At the HSE06 level, Ra<sub>2</sub>ZrO<sub>4</sub>(100) (No. 139) (10.5 Å thin film) shows a surface energy of 0.89 J/m². At the vdW-DF-cx level, ScIr<sub>2</sub>Ga<sub>4</sub>(0001) (No. 166) (6.9 Å thin film) (remark: doubtful: it includes the strain energy of another functional's geometry) shows a surface energy of 1.62 J/m². At the rVV10 level, neutral interstitial Li in RbO<sub>8</sub> (No. 123) (supercell of 36 atoms, under rubidium-rich conditions) shows a formation energy of -2.24 eV. According to HSE06+D3, a sheet of ScAgP<sub>2</sub>Se<sub>6</sub> (No. 163) (number of layers: 1) has an ionization potential of 6.36 eV. According to PBEsol, Ga<sub>2</sub>AlB<sub>2</sub>P<sub>5</sub> (No. 8) has a bulk modulus of 108 GPa. At the r²SCAN level, WMoAl2N4 (P3m1) shows a lattice constant a of 3.025 Å, a lattice constant c of 11.23 Å, a density of 7.274 g/cm³, a mean distance to the nearest neighbour of 1.900 Å and a shortest distance between two atoms of 1.845 Å. At the SOGGA11 level, Zr on a lattice site in Rh (No. 225) (1 in every 27 substituted) shows a substitution energy of -2.40 eV. According to HSE06, a neutral Ni-on-Zn antisite in LaNi4Zn2 (I4/mmm) (28-atom cell, from the pure elements) (remark: doubtful: it includes the strain energy of another functional's geometry) has a formation energy of 0.62 eV.